Simulation summary

MS2 gives CdCu<sub>2</sub>SiSe<sub>2</sub>Te<sub>2</sub> (space group C2) a calculated band gap of 0.64 eV.